Simulation summary

PBEsol gives Ga5 Mg1 Ni1 (No. 123) a volume of 16.2 A^3/atom.